DFT results

c-Zr3N4, Sc interstitial (Sc_i) by DFT (r2SCAN) (remark: may include the filling of a band, for that concentration alone, with the framework broken) => Sc–host binding energy for a single guest atom -1.22 eV